At the PBEsol ΔSCF on r²SCAN+rVV10 geometries level, a surface O atom (bonded to Si; accepting an H bond from N, accepting an H bond from O; 0.4 Å below the adsorbate-free surface's top heavy atom) beside reacted HNEtMe (turned into C3H10N (with H from the slab, with no bond to the surface)) on amorphous SiO2 with 4.1 OH per nm² (coverage 0.69 per nm²) (remark: its lab check passed, but had no case like this; one small patch, and a learned potential made the glass; the surface is metastable, as it has a lower form; other products may be lower) shows a core-level O 1s binding energy (from the vacuum level of the adsorbate-free surface, calibrated to one measured line) of 536.05 eV and a core-level O 1s binding-energy shift (relative to the substrate's own line) of -2.11 eV.
According to HSE06 ΔSCF on r²SCAN+rVV10 geometries, a surface O atom (bonded to 3 Al, and to Hf of the adsorbate; 0.1 Å below the adsorbate-free surface's top heavy atom; one of 3 alike) beside intact adsorbed HfCl4 on bare alpha-Al₂O₃ (0001) (adsorbed at a surface density of 0.73 × 10¹⁴ per cm²) (remark: its lab check passed, but had no case like this; at best metastable, as a reacted form is lower) has a core-level O 1s binding energy (from the vacuum level of the adsorbate-free surface, calibrated to one measured line) of 536.41 eV and a core-level O 1s binding-energy shift (relative to the substrate's own line) of 1.18 eV.
At the HSE06 ΔSCF on r²SCAN+rVV10 geometries level, a surface O atom (bonded to H, O and Hf; donating an H bond to F; 0.2 Å below the adsorbate-free surface's top heavy atom) beside reacted XeF2 (split into Xe (on Hf) and 2 × F (on Hf)) on HfO₂(-111) (monoclinic, hydroxylated, 2.3 terminal OH nm⁻² + 2.3 bridging OH nm⁻²) (adsorbed at a surface density of 0.76 × 10¹⁴ per cm²) (remark: its lab check passed, but had no case like this; other products may be lower; less sure, as electrons probably drifted into a level that the hole pulls down) shows a core-level O 1s binding energy (from the vacuum level of the adsorbate-free surface, calibrated to one measured line) of 539.18 eV and a core-level O 1s binding-energy shift (relative to the substrate's own line) of 3.99 eV.
At the r²SCAN ΔSCF on r²SCAN+rVV10 geometries level, an O atom (bonded to C, and to 2 Mo of the surface; one of 2 alike) of intact adsorbed tricarbonyl(2,3-dimethylbutadiene)ruthenium on clean Mo(110) surface (adsorbed at a surface density of 0.89 × 10¹⁴ per cm²) (remark: its lab check passed, but had no case like this; at best metastable, as a reacted form is lower) shows a core-level O 1s binding energy (from the Fermi level, calibrated to one measured line) of 531.32 eV.